Simulation summary

| compound | space group | theory | density of states within about 0.4 eV of the Fermi level [states/eV per atom] |
|---|---|---|---|
| Cu7In6 | R-3m, #166 | r2SCAN+D3(BJ)-ATM | 0.282 |